With rev-vdW-DF2, we obtain for N adatom on Ru(0001) precovered with 9.8 CH per nm² (A = 1.02 nm²) a minimum bond length from adsorbed-species nitrogen to surface ruthenium of 1.89 angstrom.